When a (001) slab of Ba2HfS4 (I4/mmm) is calculated with r²SCAN, the E_vac − E_VBM is 4.67 eV.

When KBiCu2S3 (P-1) is calculated with r²SCAN, the net magnetic moment μ is 0.00 μB per atom.

We ran r²SCAN on Zr5C4N (R-3m) and found that its formation energy per atom is -1.22 eV per atom.

When Sc4SeS4 (C2/m) is calculated with r²SCAN, the lowest principal value of ρe-ph at 300 K from r2SCAN with any correction for spin-orbit interaction is 37.60 uOhm cm.

We ran r²SCAN on the (0001) surface of ScCrC2 (P63/mmc) and found that its workfunction is 3.37 eV.

We ran r2SCAN+rVV10 on Ce3InC (Pm-3m) and found that its mass density is 7.22 g/cm³, its energy above the lowest-energy combination of other phases is -87 meV atom⁻¹, its energy of cohesion is 5.13 eV per atom and its DOS at the Fermi level is 0.81 per eV per atom.

We ran Boltzmann equation in r2SCAN+rVV10, with Mg's mass set to 9 on chalcopyrite MgSiAs2 (temperature: 300, mass of: Mg, mass: 9.0) and found that its r2SCAN Boltzmann-transport lattice thermal conductivity κ_lat at 300 K, averaged over x, y and z, with the mass of one element artificially changed is 23.23 W m-1 K-1, its maximum directional κL at 300 K from the r2SCAN phonon Boltzmann transport equation with one element's mass modified is 24.29 W m-1 K-1, its κ_lat along the lowest-conductivity axis (T = 300 K, BTE, r²SCAN, mass of one atomic species changed) is 22.70 W m-1 K-1, its ratio of maximum to minimum directional lattice thermal conductivity at 300 K from the Boltzmann transport equation with r2SCAN and an altered atomic mass for one element is 1.07, its isotopically pure average lattice thermal conductivity at 300 K (r2SCAN, BTE, one element's mass changed) is 23.41 W m-1 K-1 and its r²SCAN BTE mode-averaged phonon linewidth normalized by frequency at 300 K with mass substitution on one element is 0.46 %.

We ran r2SCAN+U on MnFeGaO4 (Imma) and found that its calculated direct band gap is 1.50 eV.

When ZrNbO4F (P2221) is calculated with r²SCAN, the net magnetic moment μ is 0.00 μB per atom.

When Li3BiO4 (P2/c) is calculated with AMSET (on r2SCAN's bands), the μe in the photodiode is 54.5 cm²/Vs and the hole mobility in the photodiode is 6.3 cm²/Vs.

When Sr2Rh7P6 (P-421m) is calculated with r2SCAN+rVV10, with independent particles, the k_film(365 nm) is 2.33 and the film refractive index at 365 nm is 2.18.

When ZnCoFe4O8 (R3m) is calculated with r2SCAN+U, the average volume per atom is 10.7 Å³/atom.

We ran GGA-PBEsol on La3Te4 (I-43d) and found that its net magnetic moment μ is 0.00 μB per atom.

When AgZn(SeO4)2 (C2/m) is calculated with r²SCAN, the frequency of the lowest Γ-point optical mode is 49 cm^-1.

When Cr3Si-type Zr3Hg is calculated with r²SCAN, the mass density is 9.04 g/cm³, the energy above the lowest-energy combination of other phases is -70 meV atom⁻¹, the energy of cohesion is 4.60 eV per atom and the DOS at the Fermi level is 0.73 per eV per atom.

When Na2UTeO7 (Imma) is calculated with r²SCAN, the net magnetic moment μ is 0.00 μB per atom.

When Y3Cu2Ga3 (Cmcm) is calculated with r²SCAN, the K0 is 83 GPa.

We ran r²SCAN on ZrSi2O6 (C2/c) and found that its formation energy per atom is -3.23 eV per atom.

We ran r2SCAN+D4 with independent particles and HSE06's gap, at long wavelengths on SbSiTe3 (R-3) and found that its independent-particle birefringence Δn in the long-wavelength limit is 0.441 and its long-wavelength refractive index (IPA) is 3.99.

We ran r²SCAN on a (041) slab of Gd2Ni2In (Cmmm) and found that its workfunction is 3.44 eV.

We ran r²SCAN on BaLaGaO4 (P212121) and found that its calculated band-gap energy is 4.70 eV.

We ran r²SCAN on Cu2CdSnTeS3 (Cm) and found that its mass density is 5.21 g/cm³, its energy above the lowest-energy combination of other phases is 39 meV atom⁻¹ and its energy of cohesion is 3.33 eV per atom.

When Sr2CaBN3 (P4/mmm) is calculated with r²SCAN, the calculated direct band gap is 1.24 eV.

When SrV4O9 (P4/n) is calculated with HSE06, on the structure from r2SCAN+U, the optical dielectric constant is 3.52.

We ran r2SCAN, from the optical spectrum on Hf2Zr3N4 (P-3m1) and found that its conduction-electron plasma energy is 3.98 eV.

We ran a fit to the RPA's screening (on r2SCAN's bands) on LiCaBi (Pnma) and found that its inverse screening radius is 1.13 Å⁻¹.

When CaGa4 (I4/mmm) is calculated with G₀W₀@r2SCAN, the excited-electron lifetime at 2 eV from one-shot GW is 16.0 fs, the hot-electron inelastic mean free path at 2 eV calculated with G0W0 is 11.8 nm, the hot-electron inelastic mean free path at 5 eV calculated with G0W0 is 1.3 nm, the hot-hole lifetime at 2 eV (G0W0) is 14.8 fs and the hole IMFP at 2 eV (G0W0) is 11.7 nm.

We ran r2SCAN, with independent particles on NdCoSi (P4/nmm) and found that its k_film(248 nm) is 2.09 and its film refractive index at 248 nm is 2.25.

We ran Eliashberg theory (on r2SCAN's linear response, with PBEsol's spin-orbit correction) on A15 Nb3Ir and found that its Sommerfeld constant from r2SCAN with any spin-orbit coupling correction included is 8.72 mJ/(mol K²), its anisotropic Eliashberg Tc (r2SCAN, with any spin-orbit correction) is 2.2 K, its electron-phonon mass enhancement parameter λ is 0.53, its superconducting transition temperature from isotropic Eliashberg theory is 2.0 K, its superconducting gap variation across the Fermi surface (r2SCAN, SOC-corrected where applicable) is 44 % and its clean-limit London penetration depth (r2SCAN, with any spin-orbit correction) is 65 nm. Experimentally, Nb3Ir (Pm-3n) has a superconducting temperature of 1.7 K.

We ran r2SCAN+U on K3V3O8 (P-3m1) and found that its average volume per atom is 14.5 Å³/atom.

When Zn2InGaO5 (P63/mmc) is calculated with r²SCAN, the lattice contribution to the thermal conductivity at 300 K, maximized over direction (Boltzmann equation, r2SCAN functional) is 27.35 W m-1 K-1 and the relative increase in r²SCAN κ_lat at T = 300 K on removing phonon-isotope scattering is 3.56 %.

We ran HSE06 on Mg3In2S6 (C2/m) (temperature: 300) and found that its maximum directional lattice thermal conductivity κ_lat at T = 300 K (BTE with HSE06 force constants) is 1.92 W m-1 K-1, its average lattice thermal conductivity without isotope scattering at 300 K from the Boltzmann transport equation using HSE06 is 1.60 W m-1 K-1, its 4ph share of the total scattering rate of heat-carrying phonons at 300 K (HSE06 phonon BTE) is 7.7 %, its HSE06 BTE mean free path Λ50 at 50% thermal conductivity accumulation at 300 K is 16.3 nm, its lattice contribution to the a-axis thermal conductivity at 300 K (HSE06 + BTE) is 1.53 W m-1 K-1 and its bb component of the lattice thermal conductivity tensor at 300 K (BTE with HSE06 force constants) is 1.35 W m-1 K-1.